{"formula": "V₄SiTe₈", "sg": "No. 216", "xc": "DFT (LDA)", "remark": "doubtful: the run may have ended in a false, metastable or unconverged electronic or spin state", "net spin moment [Bohr magnetons per atom]": 0.25}
{"formula": "AuBiS₂", "sg": "No. 166", "xc": "r2SCAN+D4", "volume per atom [Å3/atom]": 28.2}
{"formula": "R-phase BFO", "case": "(0001) plane strained biaxially by -2%", "xc": "PBEsol0", "net spin moment [Bohr magnetons per atom]": 0.00, "experiment": "BiFeO3 (perovskite): saturation moment per atom = 0.01 μB (in a saturating field, 5 K, weak ferromagnetism of canted antiferromagnet, epitaxial film, SQUID magnetometry)"}
{"formula": "MgScCoNi₃", "sg": "No. 160", "xc": "DFT (LDA)", "DOS within ~0.4 eV of EF [states/eV per atom]": 1.109, "near-EF spin polarization [%]": -25.10, "maximum local spin moment [μ_B]": 0.669}
{"formula": "CaFe2Si2", "sg": "I4/mmm", "case": "+2% uniaxial strain along [100]", "xc": "DFT-PBEsol", "remark": "without LO-TO splitting", "top zone-centre optical mode [cm-1]": 419}
{"formula": "Cu₂AgSn₂", "sg": "No. 164", "xc": "DFT-r2SCAN", "e-ph resistivity at 300 K (I ∥ ab) [micro-ohm cm]": 16.26, "phonon-induced electrical resistivity in the c direction at 300 K [micro-ohm cm]": 10.38, "EPC constant λ": 0.622, "300 K electron mean free path [nm]": 7.785}
{"formula": "EuPdZnAl₂", "sg": "No. 42", "xc": "r2SCAN+SOC", "net spin moment [Bohr magnetons per atom]": 1.38}
{"formula": "BaMgAu", "sg": "P4/nmm", "xc": "v2-sregTM", "DOS within ~0.2 eV of EF [states/eV per atom]": 0.729}